The recoil ejection of HfF from the surface of reconstructed clean m-HfO2(001) surface, subsequently with O exchanged for 2 F (11.4 per nm²) (E_kick = 20.23 eV away from the surface along its normal, on HfF as a whole incl. bridging ligands, single run, 2 Hf-O, 4 Hf-F and 1 F-Hf anchoring bonds, Hf 1.22 Å below the topmost atom, 1.06 nm² cell, 0 K, fragment tracked as kicked atoms with attached ligands, dissociated ones removed) was studied in r2SCAN molecular dynamics (remark: may be off, as the trajectory didn't conserve energy well), where its restoring (binding) force on the ejecting fragment at 131.63 fs equals 0.04 eV/Å, its restoring (binding) force on the ejecting fragment at 159.53 fs equals 2.83 eV/Å, its restoring (binding) force on the ejecting fragment at 192.32 fs equals 0.90 eV/Å, its restoring (binding) force on the ejecting fragment at 231.48 fs equals -1.87 eV/Å, its restoring (binding) force on the ejecting fragment at 271.25 fs equals 0.47 eV/Å and its restoring (binding) force on the ejecting fragment at 310.25 fs equals 1.05 eV/Å.